Calculated properties

Calculations on interstitial F hopping along the (101) twin boundary in MnP-type NiSi with RPBE (remark: not checked against measurements; a path might leave an antisite behind; some host atoms leave their sites in the lowest form) yield an Em along [010] of 1.35 eV, an Em along [-101] of 1.40 eV, a migration barrier along the easiest direction, referenced to bulk of 0.75 eV and a migration barrier in the easiest direction minus the bulk's, plus the segregation energy of -1.47 eV.
Calculations on an O vacancy near the interface of Al2SiO5 on GaN(0001) (3.3 Å into the amorphous Al2SiO5 from interface 1, the Ga face, (0001), of GaN against Al2SiO5, at a site bonded to 2 Al + 1 Si) with HISS (remark: one site in one model; one charge is only metastable; includes a wider rearrangement of the stack; not converged with the cell's size; a lower structure may be missing; the same calculation in HSE06 missed its lab check) yield a thermodynamic charge transition level ε(+2/+1) referenced to the GaN valence band maximum of 4.98 eV.
Calculations on the Mn-P complex formed by replacing two Cu atoms with one Mn and one P in copper (Fm-3m, no. 225) (108-site supercell) with r2SCAN (remark: this method missed its lab check on indium's pairs in Cu and Ag) yield an E_bind for the most energetically favourable geometry found (positive if bound) of 0.073 eV.
Calculations on the etch step (*O)3Si(CH3) + HF(g) + H2O(g) → (*O)2SiF(CH3) + *OH + H2O(g) (HF breaking the Si-O back bond, with H2O as the proton's relay) on (101) face of α-cristobalite SiO2 carrying 4.9 Si-CH3 per nm² (1.63 nm² cell) with r2SCAN+rVV10 yield a vibrational zero-point correction to ΔE‡ with respect to the pre-reaction adsorption complex of 0.03 eV, a vibrational zero-point correction to the saddle-point energy relative to the infinitely separated reactants of 0.20 eV, a ΔZPE for co-adsorption of both molecules prior to reaction of 0.17 eV and a zero-point energy correction to the reaction energy from separated reactants to separated products of 0.13 eV.
Calculations on a shorted capacitor of polar (Pca21) Hf0.5Zr0.5O2 (001) on Ti-ended TiN(111) and under Mo(110) (8 cation planes thick, ordered alloy, rock-salt TiN and bcc Mo strained to fit the film, abrupt single-domain model, polarization counted from cubic fluorite) with r2SCAN+rVV10 (remark: not checked against measurements) yield a polarisation-induced change in mean electron barrier Δφn (both interfaces, up state minus down state) of 0.39 eV, an energy difference between the two polarisation directions (upward minus downward) of -0.62 J m⁻² and a top-electrode bias that makes the up and down polarization states degenerate, to first order of 0.61 V.
Calculations on an K atom occupying an W site in amorphous W50Si20N30 (mean over sites) with PBEsol on r2SCAN geometries (remark: not checked against measurements; a learned potential made the glass; some hops differ from the host atom's; only 1 site gave a value; sites were chosen for an easy hop of the host's atom) yield an impurity–vacancy binding energy with a neighboring V_W (positive values mean attraction) of 0.88 eV.
With r2SCAN, we obtain for the 60 Zn atoms in amorphous GaZnO_x (Ga/Zn = 1/5) (defect-free, quenched sample 4) (remark: not checked against measurements; a learned potential made the glass) a SD over atoms of the Zn 1s chemical shift (initial state) of 0.31 eV, a min. Zn 1s ΔEB (initial state, vs. mean) of -0.61 eV and a highest initial-state Zn 1s binding energy minus the mean for the same atoms of 0.68 eV.
With HSE06, we obtain for F_O–N_O in monoclinic zirconium oxide (charge +1, spin 1/2, on the O site with 3 Zr at a mean 2.09 Å and the O site with 3 Zr at a mean 2.09 Å, about C1 symmetry, nucleus: N with 3 Zr at 2.13 to 2.20 Å, part of the defect and with the most spin) (remark: this charge is never the stable one) a nitrogen-14 hyperfine interaction tensor eigenvalue closest to zero of -19.3 MHz, an intermediate-magnitude principal value of the ¹⁴N hyperfine tensor of -19.9 MHz, a ¹⁴N HFC tensor principal value of greatest magnitude of 89.3 MHz and a core-polarization contribution to the ¹⁴N isotropic hyperfine coupling constant of -36.9 MHz.
Calculations on the F-43m InAs host with aluminum incorporated at 3.12% of the indium lattice positions (5.6×10²⁰ cm⁻³) (periodic array of neutral dopants, at the undoped r2SCAN+rVV10 lattice, no spin-orbit coupling) with HSE06 on r2SCAN geometries (remark: not checked against measurements) yield a free-carrier-to-dopant ratio n_free/N_dop (carriers in host bands) of 0.00, a calculated band gap Eg of the undoped host of 0.381 eV and an energy separation of filled and empty bands in the doped crystal at the calculated k-points of 0.409 eV.
Calculations on Al_Si–Si_Hf in hafnium orthosilicate (I4_1/amd, no. 141) (charge 0, spin 1/2, about C1 symmetry, nucleus: O with 1 Si at 1.63 Å and 2 Hf at 2.13 to 2.24 Å, 4.92 Å from the atom with the most spin) with HSE06 (remark: a lower, rearranged state exists) yield a ¹⁷O HFC principal value Aii (lowest in magnitude) of -0.45 MHz, a principal component of A(¹⁷O) with the second-largest magnitude of -0.58 MHz, an oxygen-17 hyperfine interaction tensor eigenvalue farthest from zero of -9.37 MHz and a core-polarization contribution to the ¹⁷O isotropic hyperfine coupling constant of 2.30 MHz.
Calculations on the ligand transfer F* + SnCl4 → Cl* + SnFCl3, which hands Cl to a top Hf atom (originally bonded to 5 F and 3 O) on surface-fluorinated monoclinic HfO2(-111) (F coverage: 18.3 atoms/nm²) (1.31 nm² cell) with rev-vdW-DF2//r2SCAN+rVV10 (remark: not checked against measurements; the starting site has a lower form; the surface is metastable, as it has a lower form) yield an adsorption energy before reaction (negative if bound) of -0.40 eV, an energy change of reaction, separated reactants to products after desorption of 0.74 eV, a reaction energy to the adsorbed products, referenced to the separated reactants, excluding desorption of -0.13 eV and an E_des of the gaseous product of 0.87 eV.
Calculations on Ga on Si's site next to Se on Si's site in diamond cubic Si (Fd-3m) (net spin 0 μB at charge +1 and 1 μB at charge 0) with DD-r2SCAN yield a total mass-weighted distortion ΔQ (+1/0) of 0.91 amu^½ Å and a maximum atomic displacement between charge states +1 and 0 of 0.07 Å.